DFT results

crystal  system  theory  remark  result
TiN (100), bare  reaction [C2H5O]* + MoO2Cl2 → Cl* + [C2H5O]MoO2Cl at a full inhibitor layer of ethanol (bound by EtOH → C2H5O* + ½ H2; 6.7 per nm²), 1.78 nm² cell, gas at 10 Pa  transition-state theory on optB88-vdW//r2SCAN+rVV10  not checked against measurements; its electronic state is in doubt; the adsorbed precursor is ionized, so this holds only at about one per cell; with estimated vibrations  base-10 logarithm of the per-site net rate in s⁻¹ at 250 °C, assuming no competing reactions -12.3; base-10 logarithm of the per-site net rate in s⁻¹ at 400 °C, assuming no competing reactions -10.0; base-10 logarithm of the per-site net rate in s⁻¹ at 550 °C, assuming no competing reactions -8.5
W (110), bare  reaction MoCl5 → MoCl4* + Cl* at a full inhibitor layer of acetic acid (bound by AcOH → C2H3O2* + ½ H2; 7.4 per nm²), 1.48 nm² cell, gas at 10 Pa  transition-state theory on optB88-vdW//r2SCAN+rVV10  not checked against measurements; each molecule is taken to wait as the bound ion; from a constrained structure, not a true saddle; the adsorbed precursor is ionized, so this holds only at about one per cell; the final products' energy is unknown; the inhibitors move aside, over an unknown barrier; with estimated vibrations  base-10 logarithm of the per-site net rate in s⁻¹ at 250 °C, assuming no competing reactions -29.8; base-10 logarithm of the per-site net rate in s⁻¹ at 400 °C, assuming no competing reactions -21.9; base-10 logarithm of the per-site net rate in s⁻¹ at 550 °C, assuming no competing reactions -18.2
amorphous HfO2 with 6.7 OH/nm²  reaction C3H9OSi* + H2O → C3H10OSi + OH* at a full inhibitor layer of chlorotrimethylsilane (bound by SiMe3Cl + H* → SiC3H9* + HCl; 2.5 per nm²), 1.19 nm² cell, gas at 10 Pa  transition-state theory on rev-vdW-DF2//r2SCAN+rVV10  r2SCAN+rVV10 missed its lab check on layers' densities and losses; one patch of a glass that a learned potential made  base-10 logarithm of the per-site net rate in s⁻¹ at 150 °C, assuming no competing reactions -0.9; base-10 logarithm of the per-site net rate in s⁻¹ at 250 °C, assuming no competing reactions -0.7; base-10 logarithm of the per-site net rate in s⁻¹ at 350 °C, assuming no competing reactions -0.5; base-10 logarithm of the per-site net rate in s⁻¹ at 450 °C, assuming no competing reactions -0.4
amorphous SiO2 with 4.1 OH/nm²  reaction O-H* + RuCpEt(CO)2 → O-RuEt(CO)2* + CpH (RuCpEt(CO)2 = dicarbonyl(cyclopentadienyl)(ethyl)ruthenium) at a full inhibitor layer of (dimethylamino)trimethylsilane (bound by SiMe3(NMe2) + H* → SiC3H9* + C2H7N; 2.8 per nm²), less one molecule per cell,, 1.45 nm² cell, gas at 10 Pa  transition-state theory on optB88-vdW//r2SCAN+rVV10  not checked against measurements; one patch of a glass that a learned potential made; the slab has a lower form; with estimated vibrations  base-10 logarithm of the per-site net rate in s⁻¹ at 150 °C, assuming no competing reactions -12.7; base-10 logarithm of the per-site net rate in s⁻¹ at 250 °C, assuming no competing reactions -10.0; base-10 logarithm of the per-site net rate in s⁻¹ at 350 °C, assuming no competing reactions -8.2
amorphous Si3N4 with 4.3×10¹⁴ cm⁻² NH2 and 4.3×10¹⁴ cm⁻² NH  reaction [C5H9O2]* + Hf(NMe2)4 → NMe2* + [C5H9O2]Hf(NMe2)3 (Hf(NMe2)4 = tetrakis(dimethylamido)hafnium) at a full inhibitor layer of pivalic acid (bound by tBuCOOH + NH2* → C5H9O2* + NH3; 3.4 per nm²), less one molecule per cell,, 1.16 nm² cell, gas at 10 Pa  transition-state theory on rev-vdW-DF2//r2SCAN+rVV10  not checked against measurements; from a constrained structure, not a true saddle; its edge-sharing tetrahedra may be unusually reactive; one patch of a glass that a learned potential made; the final products' energy is unknown; the slab has a lower form; with estimated vibrations  base-10 logarithm of the per-site net rate in s⁻¹ at 150 °C, assuming no competing reactions -44.5; base-10 logarithm of the per-site net rate in s⁻¹ at 250 °C, assuming no competing reactions -37.3; base-10 logarithm of the per-site net rate in s⁻¹ at 350 °C, assuming no competing reactions -32.4
amorphous MoO3 with 4.1 × 10¹⁴ OH/cm² (model of Mo native oxide)  reaction O-H* + MoO2Cl2 → O-MoO2Cl* + HCl, 1.46 nm² cell, gas at 10 Pa  transition-state theory on HSE06-D3(BJ)//r2SCAN+rVV10  r2SCAN+rVV10 missed its lab check on sticking probabilities; an upper limit; from a constrained structure, not a true saddle; one patch of a glass that a learned potential made; with estimated vibrations  base-10 logarithm of the per-site net rate in s⁻¹ at 150 °C, assuming no competing reactions -4.5; base-10 logarithm of the per-site net rate in s⁻¹ at 250 °C, assuming no competing reactions -3.7; base-10 logarithm of the per-site net rate in s⁻¹ at 350 °C, assuming no competing reactions -3.2; base-10 logarithm of the per-site net rate in s⁻¹ at 450 °C, assuming no competing reactions -2.8
Ru (0001), bare  reaction [C6H15O3Si]* + HfCl4 → Cl* + [C6H15O3Si]HfCl3* at a full inhibitor layer of trimethoxy(propyl)silane (bound by Si(nPr)(OMe)3 → SiC6H15O3* + ½ H2; 1.9 per nm²), 1.57 nm² cell, gas at 10 Pa  transition-state theory on rev-vdW-DF2//r2SCAN+rVV10  not checked against measurements; from a constrained structure, not a true saddle; other bonds change too; the product can fall back, so it assumes a further step that takes 1 s; with estimated vibrations  base-10 logarithm of the per-site net rate in s⁻¹ at 150 °C, assuming no competing reactions -4.5; base-10 logarithm of the per-site net rate in s⁻¹ at 250 °C, assuming no competing reactions -6.1; base-10 logarithm of the per-site net rate in s⁻¹ at 350 °C, assuming no competing reactions -7.2
amorphous Ta2O5 with 4.7 OH/nm²  reaction O-H* + Hf(MeCp)2Me(OMe) → O-Hf(MeCp)2(OMe)* + CH4 (Hf(MeCp)2Me(OMe) = methoxo(methyl)bis(methylcyclopentadienyl)hafnium), 1.27 nm² cell, gas at 10 Pa  transition-state theory on ωB97M-V//r2SCAN+rVV10  r2SCAN+rVV10 missed its lab check on sticking probabilities; one patch of a glass that a learned potential made; the adsorbed molecule has a nearly broken bond; the slab has a lower form  base-10 logarithm of the per-site net rate in s⁻¹ at 150 °C, assuming no competing reactions 4.1; base-10 logarithm of the per-site net rate in s⁻¹ at 250 °C, assuming no competing reactions 4.1; base-10 logarithm of the per-site net rate in s⁻¹ at 350 °C, assuming no competing reactions 4.0; base-10 logarithm of the per-site net rate in s⁻¹ at 450 °C, assuming no competing reactions 3.8
amorphous Al2O3 with 7.2 OH/nm²  reaction O-H* + MoCl5 → O-MoCl4* + HCl at a full inhibitor layer of butylsilane (bound by SiH3(nBu) + H* → SiC4H11* + H2; 2.7 per nm²), 1.11 nm² cell, gas at 10 Pa  transition-state theory on HSE06-D3(BJ)//r2SCAN+rVV10  not checked against measurements; an unconfirmed saddle; one patch of a glass that a learned potential made; the separated products may be too high; the slab has a lower form; with estimated vibrations  base-10 logarithm of the per-site net rate in s⁻¹ at 250 °C, assuming no competing reactions -3.2; base-10 logarithm of the per-site net rate in s⁻¹ at 400 °C, assuming no competing reactions -3.0; base-10 logarithm of the per-site net rate in s⁻¹ at 550 °C, assuming no competing reactions -2.9
Mo (110), bare  reaction C6H13* → C6H12 + H* at a full inhibitor layer of hexanethiol (bound by HexSH → C6H13* + S* + ½ H2; 2.6 per nm²), 1.54 nm² cell  transition-state theory on r2SCAN+rVV10  this method missed its lab check on layers' densities and losses; the loss may only thin the layer  base-10 logarithm of the per-site net rate in s⁻¹ at 150 °C, assuming no competing reactions 3.7; base-10 logarithm of the per-site net rate in s⁻¹ at 250 °C, assuming no competing reactions 6.6; base-10 logarithm of the per-site net rate in s⁻¹ at 350 °C, assuming no competing reactions 8.5; base-10 logarithm of the per-site net rate in s⁻¹ at 450 °C, assuming no competing reactions 9.8
AlN(0001), with NH2 on three in four of the top Al atoms and NH3 on the rest  reaction NH2* + Hacac → acac* + NH3 (Hacac = acetylacetone (enol)), 1.00 nm² cell, gas at 10 Pa  transition-state theory on HSE06-D3(BJ)//r2SCAN+rVV10  r2SCAN+rVV10 missed its lab check on sticking probabilities; an upper limit; from a constrained structure, not a true saddle; the polar slab has an unscreened field; with estimated vibrations  base-10 logarithm of the per-site net rate in s⁻¹ at 150 °C, assuming no competing reactions -39.5; base-10 logarithm of the per-site net rate in s⁻¹ at 250 °C, assuming no competing reactions -31.9; base-10 logarithm of the per-site net rate in s⁻¹ at 350 °C, assuming no competing reactions -26.8; base-10 logarithm of the per-site net rate in s⁻¹ at 450 °C, assuming no competing reactions -23.0
Cu2O(100) surface bearing 5.6 bridging OH groups per nm², representing the native oxide of copper  reaction Ru(acac)2(CO)2 → Ru(acac)(CO)2* + acac* (Ru(acac)2(CO)2 = bis(acetylacetonato)dicarbonylruthenium), 1.43 nm² cell, gas at 10 Pa  transition-state theory on r2SCAN+rVV10  this method missed its lab check on sticking probabilities; a lower path may exist; the product can fall back, so it assumes a further step that takes 1 s; with estimated vibrations  base-10 logarithm of the per-site net rate in s⁻¹ at 150 °C, assuming no competing reactions -12.0; base-10 logarithm of the per-site net rate in s⁻¹ at 250 °C, assuming no competing reactions -12.8; base-10 logarithm of the per-site net rate in s⁻¹ at 350 °C, assuming no competing reactions -13.4; base-10 logarithm of the per-site net rate in s⁻¹ at 450 °C, assuming no competing reactions -13.9